Ti4CN3 in Cmmm | DFT-LDA | average DOS within approximately ±0.2 eV of the Fermi level: 0.369 states/eV per atom
Nb3Si2 in P4/mbm, -1% biaxial strain in the (110) plane | GGA-PBEsol | average DOS within approximately ±0.2 eV of the Fermi level: 0.701 states/eV per atom | total energy per atom referenced to zero strain: 4.249 meV atom⁻¹ | average in-plane normal stress (+ tensile, − compressive): -4.033 GPa
CdIn7 in Fm-3m | BLYP (remark: doubtful) | average DOS within approximately ±0.2 eV of the Fermi level: 0.534 states/eV per atom
Hf3SSeTe4 in P3m1 | HSE06+D3(BJ) | average DOS within approximately ±0.2 eV of the Fermi level: 0.089 states/eV per atom
In3PSb2 in P4/mmm | OFR2 | average DOS within approximately ±0.2 eV of the Fermi level: 0.527 states/eV per atom
CoPtPd2Si4 in Pm | DFT-LDA | average DOS within approximately ±0.2 eV of the Fermi level: 0.268 states/eV per atom
PtNO2F6 in Cmmm, -1.6% uniaxial strain along [010] | DFT-LDA | average DOS within approximately ±0.2 eV of the Fermi level: 0.726 states/eV per atom | spin polarization ratio near the Fermi energy: -56.05 % | maximum spin magnetic moment on a single atom: 0.419 μ_B
Nb2MoIr in Fm-3m | SOGGA11 | average DOS within approximately ±0.2 eV of the Fermi level: 0.882 states/eV per atom | Fermi-surface average of vF: 3.963 10⁵ m/s | Hill shear modulus: 79.29 GPa | Young's modulus (Voigt–Reuss–Hill average): 213.4 GPa | c11: 347.8 GPa | c12: 171.6 GPa
MgZn2 in C2/c, +1% biaxial strain in the (001) plane | GGA-PBEsol | average DOS within approximately ±0.2 eV of the Fermi level: 0.257 states/eV per atom | total energy per atom referenced to zero strain: 0.422 meV atom⁻¹
Ti2GaC in R3m, +2% uniaxial strain along [1-100] | GGA-PBEsol | average DOS within approximately ±0.2 eV of the Fermi level: 0.327 states/eV per atom | Fermi-surface average of vF: 4.387 10⁵ m/s | total energy per atom referenced to zero strain: 4.777 meV atom⁻¹ | stress along the uniaxial loading direction (positive for tension): 5.604 GPa
ordered SnAs0.25P0.75 in Pm-3m | GGA-PBEsol | average DOS within approximately ±0.2 eV of the Fermi level: 0.312 states/eV per atom | Hill shear modulus: 40.98 GPa | Young's modulus (Voigt–Reuss–Hill average): 105.3 GPa | c11: 180.4 GPa | c12: 32.30 GPa | c44: 26.96 GPa
Pt4Se in P-42_1c | LAK (remark: doubtful: the average over energy may be far from the value at the Fermi level itself, and can even change the other way) | average DOS within approximately ±0.2 eV of the Fermi level: 0.484 states/eV per atom